{"compound": "SiTe (silicon monotelluride)", "space_group": "Cmc21", "method": "rev-vdW-DF2", "volume per atom [Å³ per atom]": 28.3}